{"formula": "IrCl3 + N2H4 → Ir(NH2NH)Cl2 + HCl (gas-phase protonolysis)", "xc": "ωB97X-D3(BJ)", "R_Ir–Cl (reacting bond in reactant 1) [Å]": 2.18, "MBO of the reacting Ir–Cl bond in reactant 1": 1.14, "Hirshfeld atomic charge on iridium in reactant 1 [e]": 0.28, "r(H-N) for the reacting bond of reactant 2 [Å]": 1.02, "Mayer bond index for the H-N bond that reacts in the second reactant": 0.99}
{"formula": "gas-phase ligand exchange Ir(CH2CHCHCH2)Cp + AlCl3 → Ir(CH2CHCHCH2)Cl + AlCpCl2", "xc": "ωB97X-D3(BJ)", "newly formed Ir–Cl bond distance in product 1 [Å]": 2.23, "Mayer bond order of the new Ir-Cl bond in the first product": 0.97, "Ir Hirshfeld charge (first product) [e]": 0.16, "Al-C distance (new bond, second product) [Å]": 2.19, "Al-C Mayer BO (bond formed, product 2)": 2.18, "Hirshfeld charge at the Al center of the second product [e]": 0.46}